First-principles data

Compound & Symmetry & Functional & Result \\
\hline
Cs2LaBiS4 & R-3m & hybrid DFT (HSE06) & calculated least direct gap 2.40 eV \\
AlCoZr & Cmcm, #63 & DFT (r2SCAN) & volume 15.5 Å³/atom \\